Computed values

non-crystalline Si0.554N0.446:H (17 at.% H, mass density 2.351 g cm⁻³) | r²SCAN with HSE06's shift (remark: a learned potential made the glass; this method failed a lab check: refractive index) | refractive index at 633 nm 2.574
amorphous Zr94Al6 oxide | r²SCAN (remark: a learned potential made the glass) | static dielectric constant 23.427